| Compound | Symmetry | Theory | Theoretical band gap [eV] |
|---|---|---|---|
| CsRbKCrF6 | #216 | HSE | 6.00 |